{"compound": "pristine Ru(0001)", "system": "reaction RuCp2 → C10H9Ru* + H* (by C-H scission; RuCp2 = bis(cyclopentadienyl)ruthenium) at a full inhibitor layer of trimethoxy(propyl)silane (bound by Si(nPr)(OMe)3 → SiC6H15O3* + ½ H2; 1.9 per nm²), less one molecule per cell,, in-plane cell area 1.57 nm², pressure of the gas 10 Pa", "method": "transition-state theory on rev-vdW-DF2//r²SCAN+rVV10", "remark": "not checked against measurements; from a constrained structure, not a true saddle; the top may be a constrained point on the way into the layer; with estimated vibrations", "base-10 logarithm of the per-site net rate in s⁻¹ at 150 °C, assuming no competing reactions": 0.7, "base-10 logarithm of the per-site net rate in s⁻¹ at 250 °C, assuming no competing reactions": 0.5, "base-10 logarithm of the per-site net rate in s⁻¹ at 350 °C, assuming no competing reactions": 0.4}
{"compound": "a-Si3N4 with 4.3 NH2/nm² and 4.3 NH/nm²", "system": "reaction Mo(CO)6 → Mo(CO)5* + CO at a full inhibitor layer of acetylacetone (enol) (bound by Hacac + NH2* → C5H7O2* + NH3; 3.4 per nm²), in-plane cell area 1.16 nm², pressure of the gas 10 Pa", "method": "transition-state theory on r²SCAN+rVV10", "remark": "not checked against measurements; from a constrained structure, not a true saddle; its edge-sharing tetrahedra may be unusually reactive; one patch of a glass that a learned potential made; the final products' energy is unknown; the slab has a lower form; with estimated vibrations", "base-10 logarithm of the per-site net rate in s⁻¹ at 150 °C, assuming no competing reactions": -65.9, "base-10 logarithm of the per-site net rate in s⁻¹ at 250 °C, assuming no competing reactions": -53.4, "base-10 logarithm of the per-site net rate in s⁻¹ at 350 °C, assuming no competing reactions": -44.9}
{"compound": "amorphous Al2O3 with 7.2 OH/nm²", "system": "reaction [CH3S]* + MoO2Cl2 → Cl* + [CH3S]MoO2Cl at a full inhibitor layer of methanethiol (bound by MeSH + OH* → CH3S* + H2O; 4.5 per nm²), less one molecule per cell,, in-plane cell area 1.11 nm², pressure of the gas 10 Pa", "method": "transition-state theory on r²SCAN+rVV10", "remark": "not checked against measurements; one patch of a glass that a learned potential made; the slab has a lower form; with estimated vibrations", "base-10 logarithm of the per-site net rate in s⁻¹ at 250 °C, assuming no competing reactions": 1.2, "base-10 logarithm of the per-site net rate in s⁻¹ at 400 °C, assuming no competing reactions": 0.6, "base-10 logarithm of the per-site net rate in s⁻¹ at 550 °C, assuming no competing reactions": 0.2}
{"compound": "pristine W(110)", "system": "reaction [C4H9N]H* + Hf(NMe2)4 → [C4H9N]Hf(NMe2)3* + HNMe2 (Hf(NMe2)4 = tetrakis(dimethylamido)hafnium) at a full inhibitor layer of butylamine (bound by BuNH2 → C4H10N* + ½ H2; 6.1 per nm²), less one molecule per cell,, in-plane cell area 1.48 nm², pressure of the gas 10 Pa", "method": "transition-state theory on r²SCAN+rVV10", "remark": "not checked against measurements; from a constrained structure, not a true saddle; the final products' energy is unknown; with estimated vibrations", "base-10 logarithm of the per-site net rate in s⁻¹ at 150 °C, assuming no competing reactions": -80.8, "base-10 logarithm of the per-site net rate in s⁻¹ at 250 °C, assuming no competing reactions": -66.7, "base-10 logarithm of the per-site net rate in s⁻¹ at 350 °C, assuming no competing reactions": -57.0}
{"compound": "amorphous SiO2 with 4.1 OH/nm²", "system": "reaction [C4H12NSi]* + Ru(chd)(CO)3 → [C4H12NSi]Ru(chd)(CO)2* + CO (Ru(chd)(CO)3 = tricarbonyl(1,3-cyclohexadiene)ruthenium) at a full inhibitor layer of bis(dimethylamino)dimethylsilane (bound by SiMe2(NMe2)2 + H* → SiC4H12N* + C2H7N; 2.1 per nm²), less one molecule per cell,, in-plane cell area 1.45 nm², pressure of the gas 10 Pa", "method": "transition-state theory on rev-vdW-DF2//r²SCAN+rVV10", "remark": "not checked against measurements; an unconfirmed saddle; one patch of a glass that a learned potential made; the reference layer relaxed to a lower form; the slab has a lower form; with estimated vibrations", "base-10 logarithm of the per-site net rate in s⁻¹ at 150 °C, assuming no competing reactions": -17.0, "base-10 logarithm of the per-site net rate in s⁻¹ at 250 °C, assuming no competing reactions": -13.7, "base-10 logarithm of the per-site net rate in s⁻¹ at 350 °C, assuming no competing reactions": -11.4}
{"compound": "a-Ta2O5 slab with 4.7 OH per nm² following Mo(CO)6 → Mo(CO)5(ads) + CO(g)", "system": "reaction Mo(CO)5* + H2 → Mo(CO)4(H2)* + CO, in-plane cell area 1.27 nm², pressure of the gas 10 Pa", "method": "transition-state theory on ωB97M-V//r²SCAN+rVV10", "remark": "not checked against measurements; one patch of a glass that a learned potential made; the adsorbed and transition states count from slightly different forms of the surface; the ligand could probably leave far faster unaided; the reference surface relaxed to a lower form; the saddle may be that of another motion; the slab has a lower form", "base-10 logarithm of the per-site net rate in s⁻¹ at 150 °C, assuming no competing reactions": -3.2, "base-10 logarithm of the per-site net rate in s⁻¹ at 250 °C, assuming no competing reactions": -1.5, "base-10 logarithm of the per-site net rate in s⁻¹ at 350 °C, assuming no competing reactions": -0.3, "base-10 logarithm of the per-site net rate in s⁻¹ at 450 °C, assuming no competing reactions": 0.6}
{"compound": "amorphous WO3 with 4.1 OH per nm² (a model of tungsten's native oxide)", "system": "reaction O-H* + Ru(EtCp)2 → O-Ru(EtCp)* + EtCpH (Ru(EtCp)2 = bis(ethylcyclopentadienyl)ruthenium) at a full inhibitor layer of (dimethylamino)trimethylsilane (bound by SiMe3(NMe2) + H* → SiC3H9* + C2H7N; 2.7 per nm²), less one molecule per cell,, 1.46 nm² cell, gas at 10 Pa", "method": "transition-state theory on HSE06-D3(BJ)//r²SCAN+rVV10", "remark": "not checked against measurements; no saddle was found; one patch of a glass that a learned potential made; the products lie above the transition state; with estimated vibrations", "base-10 logarithm of the per-site net rate in s⁻¹ at 150 °C, assuming no competing reactions": -28.6, "base-10 logarithm of the per-site net rate in s⁻¹ at 250 °C, assuming no competing reactions": -23.4, "base-10 logarithm of the per-site net rate in s⁻¹ at 350 °C, assuming no competing reactions": -19.9}
{"compound": "pristine Mo(110)", "system": "reaction Hf(OtBu)4 → C16H35HfO4* + H* (by C-H scission; Hf(OtBu)4 = tetrakis(tert-butoxo)hafnium), in-plane cell area 1.54 nm², pressure of the gas 10 Pa", "method": "transition-state theory on r²SCAN+rVV10", "remark": "this method missed its lab check on sticking probabilities; with estimated vibrations", "base-10 logarithm of the per-site net rate in s⁻¹ at 150 °C, assuming no competing reactions": 3.6, "base-10 logarithm of the per-site net rate in s⁻¹ at 250 °C, assuming no competing reactions": 4.0, "base-10 logarithm of the per-site net rate in s⁻¹ at 350 °C, assuming no competing reactions": 4.0, "base-10 logarithm of the per-site net rate in s⁻¹ at 450 °C, assuming no competing reactions": 4.0}